Simulation summary

We ran GW (G0W0@PBE) on ordered Ge0.75Si0.25 (P-6m2, hexagonal) (uniaxial strain ∥ [0001]: +1%) (remark: doubtful: the step to a band edge, which was taken from another method's bands, may not hold here) and found that its theoretical bandgap is 0.54 eV. We ran MACE-MPA-0 (machine-learned potential) on Cu2InGaO4 (P-3m1, trigonal) (+2.4% biaxial (0001) strain at constant perpendicular cell length) and found that its strain-induced change in total energy is 11.53 meV per atom and its direction-averaged in-plane stress σ_ip (positive for tension) is 5.583 GPa. When Ga2Al3BN6 (Cm, monoclinic) is calculated with PET-MAD-S 1.6 (machine-learned potential), the wavenumber of the lowest-lying optical phonon at the Brillouin zone centre (negative if imaginary) is -173.7 1/cm. When Cu2InScO4 (P-3m1, trigonal) (under biaxial strain of +0.75% in the (11-20) plane) is calculated with PBE, the CBM effective mass is 0.47 m_e. We ran LDA on WNb2VO8 (Pm, monoclinic) and found that its net magnetic moment μ is 0.14 μ_B/atom. We ran PBEsol on PdAu4Cu3Sn4 (C2/m) (at 3 GPa) and found that its density of states within about 0.4 eV of the Fermi energy is 0.327 states/eV per atom. We ran PBEsol on ZrTaGe2 (Pmm2) (-2.4% uniaxial strain along [010], other dimensions held) and found that its density of states within about 0.2 eV of the Fermi energy is 0.534 states/eV per atom, its strain-induced change in total energy is 9.956 meV per atom and its uniaxial stress (tension positive) is -7.468 GPa. We ran PBE on hexagonal Li3P (P63/mmc) and found that its wavenumber of the lowest-lying optical phonon at the Brillouin zone centre (negative if imaginary) is 127.0 1/cm, its mean high-frequency relative permittivity is 6.873, its n_avg (long-wavelength limit, mean over directions) is 2.622 and its linear birefringence (e-ray index minus o-ray index) is 0.036. We ran PET-OMat-S (machine-learned potential) on Os2FeSn (Fm-3m, cubic) and found that its wavenumber of the lowest-lying optical phonon at the Brillouin zone centre (negative if imaginary) is 123.7 1/cm. We ran HSE06 on ordered Ge0.75Si0.25O2 (Cmmm, orthorhombic) and found that its theoretical bandgap is 4.27 eV. When TlAlSiO4 (P63, hexagonal) is calculated with HSE06@PBE, the theoretical minimum direct energy gap is 5.750 eV. We ran PET-OMat-S (machine-learned potential) on Rb4CuPBr3 (P-6m2) and found that its wavenumber of the lowest-lying optical phonon at the Brillouin zone centre (negative if imaginary) is 21.38 1/cm.